First-principles data

| formula | space group | case | experiment | functional | remark | result |
|---|---|---|---|---|---|---|
| MoSi2-type Cr2Al | - | +2% axial strain along [110] at fixed cross-section | - | LDA (VWN) | - | computed band gap 0.00 eV |
| orthorhombic YIn2N3 | Immm | (001) biaxial strain, ε = +0.8% | - | PBE | - | computed lowest direct bandgap 0.480 eV |
| SrAl2HfO6 | P4/mmm | - | - | PBEsol | - | lattice parameter along the a axis 3.673 Å; lattice constant c 7.360 Å; crystal density 6.957 g/cc; average distance from each atom to its closest neighbor 1.973 Å |
| orthorhombic Ni3Ag2CuSn2 | Pmm2 | (001) biaxial strain, ε = +1% | - | LDA | - | DOS within ~0.2 eV of EF 0.494 states/eV per atom; energy relative to the unstrained structure 0.593 meV per atom; average in-plane stress (tensile positive) 0.526 GPa |
| tetragonal CaSc2HfO6 | P4/mmm | - | - | HSEsol | - | computed band gap 2.79 eV |
| InGaP2 | Cm | +0.75% uniaxial strain along [100] | - | PBE | - | lattice parameter along the a axis 15.14 Å; length of lattice vector b 4.034 Å; lattice constant c 9.658 Å; crystal density 4.325 g/cc; average distance from each atom to its closest neighbor 2.438 Å; min. P–1NN distance 2.361 Å |
| Sn2Ge2P2IBr | - | two-dimensional structure, -1.5% in-plane biaxial strain | - | r²SCAN | doubtful | E_vac − E_CBM 4.19 eV |
| orthorhombic InGa2P3 | Imm2 | - | - | PBE | - | ΔHf -0.35 eV/atom |
| monoclinic Ca2InVO6 | P2_1/c | - | - | CHGNet 0.3.0 (machine-learned potential) | - | lowest optical phonon frequency at Γ (imaginary shown as negative) -416.5 cm-1 |
| Sn3MoSe4Te4 | P3m1 | - | - | rev-vdW-DF2 | - | mean atomic volume 26.7 Å³ per atom |
| CdPSe3 | - | two-dimensional structure, +2% in-plane biaxial strain | - | r²SCAN | doubtful | lowest optical phonon frequency at Γ (imaginary shown as negative) 24.02 cm-1 |
| NaCo3F7 | C2/c | - | - | PBE+U | - | mean atomic volume 12.7 Å³ per atom |
| BiMnO3 | P4mm | - | BiMnO3 (perovskite): saturation moment per atom = 0.72 μB | PBEsol | - | magnetization M 0.77 μ_B/atom |
| BaB2S4 | Cc | - | - | PBEsol | - | average electron effective mass 1.15 m_e |
| CdSn2ZnO4 | P4mm | - | - | SevenNet-0+D3(BJ) (machine-learned potential) | - | ΔHf -1.18 eV/atom |
| orthorhombic BiSbS2I2 | Pmn2_1 | [100] axis strained uniaxially by +1% | - | PBE+D3(BJ) | - | lowest optical phonon frequency at Γ (imaginary shown as negative) 28.52 cm-1 |
| wurtzite cadmium sulfide | - | (0001) biaxial strain, ε = -0.75% | - | Stillinger-Weber (force field) | - | energy relative to the unstrained structure 1.220 meV per atom; average in-plane stress (tensile positive) -1.071 GPa |
| cubic PtMn3 | Pm-3m | - | - | PBEsol | not the ground state | crystal density 12.90 g/cc; average distance from each atom to its closest neighbor 2.540 Å; lattice parameter along the a axis 3.592 Å; average distance from the Mn site to its 12 nearest neighbors 2.540 Å |
| zinc-blende GaN | F-43m | - | GaN (wurtzite, P63mc): hole mass = 0.8 m_e (approximate) | PBEsol | - | hole eff. mass (directional harmonic avg.) 0.353 m_e |
| cubic lutetium dihydride | - | (110) biaxial strain, ε = +0.75% | - | r²SCAN+D3(BJ) | - | DOS within ~0.2 eV of EF 0.182 states/eV per atom; mean Fermi velocity ⟨vF⟩ 7.664 10⁵ m/s; energy relative to the unstrained structure 0.579 meV per atom; average in-plane stress (tensile positive) 1.710 GPa |
| orthorhombic AgInAsCl | I2_12_12_1 | (001) biaxial strain, ε = +2% | - | PET-OMat-S (machine-learned potential) | - | mean atomic volume 30.7 Å³ per atom |
| orthorhombic FeCoPtNi | Pmmm | [010] axis strained uniaxially by +1% | - | PBEsol | - | mean atomic volume 11.9 Å³ per atom |
| SrHgBi | P63/mmc | - | - | PET-OMAD-S (machine-learned potential) | without LO-TO splitting | highest optical phonon frequency at Γ 109 cm-1 |
| BaSrZr2O6 | P4/mmm | - | - | PBEsol | - | mean atomic volume 14.4 Å³ per atom |